At the r2SCAN (on a learned potential's structures, which DFT didn't relax again where its forces were small, with any size correction from that potential's own relaxations) level, BiO<sub>2</sub> [C2/c] (ion: Li, by: interstitial, directions: 1) shows a migration barrier for interstitial Li along the easiest path of 0.8 eV.

At the r2SCAN (on a learned potential's structures, which DFT didn't relax again where its forces were small, with any size correction from that potential's own relaxations) level, MgAl<sub>2</sub>O<sub>4</sub> spinel [Fd-3m] (ion: Li, by: interstitial, directions: 1) shows a migration barrier for interstitial Li along the easiest path of 0.72 eV.